[ωB97X-D3(BJ)] transition state of the gas-phase ligand exchange Ru(EtCp)(dmpd) + AlCl3 → Ru(EtCp)Cl + Al(dmpd)Cl2, singlet path, step 1 of 2; dmpd: 2,4-dimethylpentadienyl: Ru-C distance (bond that the reaction breaks) = 2.17 Å, Ru-C Mayer bond order (bond that the reaction breaks) = 2.21, Al-Cl distance (bond that the reaction breaks) = 2.17 Å, Al-Cl Mayer bond order (bond that the reaction breaks) = 0.89, Ru-Cl distance (bond that the reaction forms) = 2.98 Å, Ru-Cl Mayer bond order (bond that the reaction forms) = 0.22
[ωB97X-D3(BJ)] gas-phase ligand exchange Ru(MeCp)2 + Al(CH3)3 → Ru(MeCp)(CH3) + Al(MeCp)(CH3)2: Ru-C distance (reacting bond in the first reactant) = 2.16 Å, Ru-C Mayer bond order (reacting bond in the first reactant) = 2.42, Hirshfeld charge on the Ru in the first reactant = 0.30 e, Al-C distance (reacting bond in the second reactant) = 1.96 Å, Al-C Mayer bond order (reacting bond in the second reactant) = 1.05, Hirshfeld charge on the Al in the second reactant = 0.59 e
[ωB97X-D3(BJ)] product complex of the gas-phase protolysis Ru(MeCp)2 + HCl → Ru(MeCp)Cl + MeCpH, singlet; MeCpH: 1-methylcyclopentadiene: Ru-C distance (bond that the reaction breaks) = 2.12 Å, Ru-C Mayer bond order (bond that the reaction breaks) = 2.33, H-Cl distance (bond that the reaction breaks) = 2.45 Å, H-Cl Mayer bond order (bond that the reaction breaks) = 0.00, Ru-Cl distance (bond that the reaction forms) = 2.41 Å, Ru-Cl Mayer bond order (bond that the reaction forms) = 0.76
[ωB97X-D3(BJ)] metathesis reaction Ru(CH3)Cl3 + Al(CH3)3 → Ru(CH3)2Cl2 + Al(CH3)2Cl in the gas phase: Ru-C distance (new bond in the first product) = 2.01 Å, Ru-C Mayer bond order (new bond in the first product) = 1.08, Hirshfeld charge on the Ru in the first product = 0.53 e, Al-Cl distance (new bond in the second product) = 2.11 Å, Al-Cl Mayer bond order (new bond in the second product) = 1.14, Hirshfeld charge on the Al in the second product = 0.58 e